Simulation summary

NbAl3 (I4/mmm), dissolved Cu, rich limits set by the pure elements or spontaneous vacancies, ignoring other compounds
functional: PBEsol on r²SCAN geometries
remark: the same calculation in r2SCAN missed its lab check
Nb-rich equilibrium activation enthalpy of diffusion via V_Al, with its most stable site as the zero of energy: 3.39 eV
equilibrium E$_{a}$ for Al-vacancy-assisted diffusion from the ground-state site, Al-rich: 3.97 eV